Simulation summary

Compound; Case; Theory; Remark; E_seg relative to a substitutional site in bulk NiSi (negative if bound) [eV]
MnP-type NiSi with Ti substituted on Si sites at the (110) twin boundary; replacing silicon 1.9 Å from the grain-boundary plane, one solute atom for every 0.68 nm²; r²SCAN; not checked against measurements; -0.29